La2HfO5 [Pnma]; HSE06; calculated minimum vertical gap between the valence and conduction bands: 5.62 eV
Li2SnN2 [No. 122]; r2SCAN; D_calc: 4.52 g/cc; formation energy with respect to competing phases: 8 meV atom⁻¹; cohesive energy Ec: 3.57 eV/atom
Rb2WF6 [No. 139]; r2SCAN+U; atomic volume: 18.3 Å3/atom
W2B (ditungsten boride) [No. 140], (312) surface plane; PBEsol; surface energy γ: 3.67 J/m²
Sc3CuGa2 [No. 164]; r2SCAN; D_calc: 5.15 g/cc; formation energy with respect to competing phases: 32 meV atom⁻¹; cohesive energy Ec: 4.15 eV/atom; DOS at EF: 0.64 per eV per atom
MgGaH5 [No. 62]; G0W0 from r2SCAN; calculated Eg^G₀W₀: 6.49 eV
V16OSe15 [Fmm2]; r2SCAN; atomic volume: 17.9 Å3/atom
Hg3CdSe4 [No. 31], copper interstitial; a hydrogen-like model (on r2SCAN's band mass) (remark: a hydrogen-like estimate); EC − ED: 0.00 eV; depth ΔE of the deepest defect level from the closer of Ec and Ev: 0.00 eV
Ni5SiB [No. 9]; r2SCAN; net magnetization: 0.00 μ_B/atom
Hf12Mo4C15F [No. 160], treated as non-magnetic; r2SCAN; calculated electronic band gap: 0.00 eV
Bi3TeS6 (10-2) surface [No. 11]; r2SCAN+rVV10; work function Φ: 4.83 eV
CuZn2AlSe4 [I-42m]; r2SCAN; elastic shear modulus: 31 GPa; E-modulus: 80 GPa